binary-encounter-Bethe (BEB) theory on G0W0 levels//ωB97X-D3(BJ) run on gaseous AlCl, name: aluminium monochloride (remark: not checked against measurements) finished: total electron-impact ionization cross section at 10 eV = 0.162 Å², total electron-impact ionization cross section at 12 eV = 0.690 Å², total electron-impact ionization cross section at 15 eV = 2.03 Å², total electron-impact ionization cross section at 20 eV = 3.96 Å², total electron-impact ionization cross section at 30 eV = 6.03 Å², total electron-impact ionization cross section at 50 eV = 7.17 Å²
binary-encounter-Bethe (BEB) theory on G0W0 levels//ωB97X-D3(BJ) run on gaseous NiPr2, name: diisopropylaminyl radical (remark: not checked against measurements) finished: total electron-impact ionization cross section at 10 eV = 0.0810 Å², total electron-impact ionization cross section at 12 eV = 0.454 Å², total electron-impact ionization cross section at 15 eV = 2.16 Å², total electron-impact ionization cross section at 20 eV = 6.59 Å², total electron-impact ionization cross section at 30 eV = 13.2 Å², total electron-impact ionization cross section at 50 eV = 18.6 Å²
binary-encounter-Bethe (BEB) theory on G0W0 levels//ωB97X-D3(BJ) run on gaseous PH(NEt2)2, name: bis(diethylamino)phosphine (remark: not checked against measurements) finished: total electron-impact ionization cross section at 10 eV = 0.712 Å², total electron-impact ionization cross section at 12 eV = 1.74 Å², total electron-impact ionization cross section at 15 eV = 4.94 Å², total electron-impact ionization cross section at 20 eV = 12.3 Å², total electron-impact ionization cross section at 30 eV = 22.9 Å², total electron-impact ionization cross section at 50 eV = 31.4 Å²
binary-encounter-Bethe (BEB) theory on G0W0 levels//ωB97X-D3(BJ) run on gaseous SiCl3(StBu), name: (tert-butanethiolato)trichlorosilane (remark: not checked against measurements) finished: total electron-impact ionization cross section at 10 eV = 0.0581 Å², total electron-impact ionization cross section at 12 eV = 0.593 Å², total electron-impact ionization cross section at 15 eV = 3.65 Å², total electron-impact ionization cross section at 20 eV = 10.4 Å², total electron-impact ionization cross section at 30 eV = 19.7 Å², total electron-impact ionization cross section at 50 eV = 26.9 Å²